{"compound": "germanium (Ge)", "space_group": "Fd-3m", "system": "Ge_i at the core of the undissociated screw dislocation, Burgers vector 1/2⟨110⟩, line along ⟨110⟩, core structure: glide set, reconstructed with a double period, one defect per 16.1 Å of line", "method": "HSE06 on r2SCAN geometries", "remark": "not checked against measurements; an electronic state is unsure", "ground-state charge of the core-segregated defect, Fermi level 48% of the gap above the valence band edge [e]": 0.00, "most stable charge state in the bulk with the Fermi level 48% of the way up the gap [e]": 0.00, "charge transition level ε(+2/0) in the bulk, relative to the VBM [eV]": 0.34}
{"compound": "carborundum (SiC)", "space_group": "F-43m", "system": "Si-site B at the Si core of the 90° Lomer dislocation, Burgers vector 1/2⟨110⟩, line along ⟨110⟩, glide plane (001), core structure: 5/7 ring, one defect per 12.3 Å of line", "method": "HSE06 on r2SCAN geometries", "remark": "not checked against measurements; the crystal between the cell's cores is strongly sheared", "stable q (core site, EF − EV = Eg/2) [e]": 1, "equilibrium charge state q in the bulk for EF = E_VBM + Eg/2 [e]": -1, "(+1/-1) transition level above the bulk valence band maximum for the defect at the dislocation core [eV]": 1.21, "charge transition level ε(0/-1) in the bulk, relative to the VBM [eV]": 0.39}